DFT results

- Zn<sub>2</sub>Be<sub>2</sub>P<sub>3</sub> [R-3m, No. 166]: r2SCAN meta-GGA theoretical VBM–CBM gap 0.00 eV
- ZnNiLi [Imm2, No. 44]: DFT (PBEsol) resistivity of a square wire of width 8 nm at 300 K 17.5 μΩ·cm
- BiTi2NCl2 [P-3m1]: optB86b-vdW enthalpy of formation -1.47 eV/atom
- Na3TaSe4 [I-43m]: r2SCAN meta-GGA mean atomic volume 26.0 Å³ per atom